Computed values

Task: estimate the PBEsol result for ditantalum pentoxide (space group #65) (+2.4% uniaxial strain along [010]).
Answer: energy relative to the unstrained cell 6.299 meV/atom and uniaxial stress, positive in tension 6.127 GPa

Task: estimate the PBEsol result for Hf2VTiO8 (space group P-4m2).
Answer: volume 10.1 Å³ per atom

Q: What does PBE give for ordered GaAs0.5Sb0.5 (space group #156)?
A: The volume is 26.9 Å³ per atom.

Q: What does MACE-MPA-0 (machine-learned potential) give for Sc2In3B3N8 (space group Pm)?
A: The volume is 11.4 Å³ per atom.

Task: estimate the GFN1-xTB (tight binding) result for Si2GeN4 (space group #11) (-2% uniaxial strain along [010]).
Answer: hole mass (harmonic mean over directions) 2.135 m_e, energy relative to the unstrained cell 4.576 meV/atom and uniaxial stress, positive in tension -6.237 GPa

Q: What does PET-MAD-S 1.6 (machine-learned potential) give for W3Ta3PtAg (space group #47)?
A: The formation energy is 0.05 eV per atom.

Q: What does PBEsol give for Ga2ScBN4 (space group #8) (on the lattice of Ga2AlBN4)?
A: The mean distance to the nearest neighbour is 1.726 Å and the mean distance from the Sc site to its 4 nearest neighbours is 1.964 Å.

Q: What does RPBE give for CdZn3SeTe3 (space group #25)?
A: The transverse speed of sound in a polycrystal is 1.895 km/s and the elastic Debye temperature is 198.7 K.

Task: estimate the PBEsol+D3(BJ) result for In8Te2Se3S3 (space group #156).
Answer: calculated smallest direct gap 0.269 eV

Q: What does PET-OMAD-S+D3(BJ) (machine-learned potential) give for ScGaAl4N6 (space group Cm)?
A: The lowest optical phonon at the zone centre (negative if imaginary) is 148.5 cm⁻¹.

Task: estimate the LDA result for Ni2PdIn3 (space group #65).
Answer: volume 17.3 Å³ per atom

Task: estimate the PBE+D3(BJ) result for ordered W0.25Mo0.75S2 (space group #25) (remark: doubtful).
Answer: mean electron effective mass 0.67 electron masses

Task: estimate the GW (G₀W₀@PBEsol) result for ordered GaP0.5As0.5 (space group #8) (-1.6% uniaxial strain along [001]).
Answer: calculated smallest direct gap 1.555 eV
In experiments on GaP0.5As0.5 (alloy, F-43m), the smallest direct gap is 2.04 eV (polycrystal, 1e+17 carriers per cm³, 300 K, electroreflectance).

Q: What does r2SCAN give for BaSrZr2O6 (space group Amm2)?
A: The calculated band gap is 3.89 eV.

Task: estimate the HSE06 result for HfPtSe4 (space group C2/m).
Answer: calculated smallest direct gap 1.181 eV

Q: What does PBE give for MnNbP2 (space group #164)?
A: The density of states within about 0.2 eV of the Fermi level is 0.547 states/eV per atom, the mean Fermi velocity is 3.270 10⁵ m/s, the spin polarisation near the Fermi level is -6.23 % and the largest spin moment on one atom is 1.820 μB.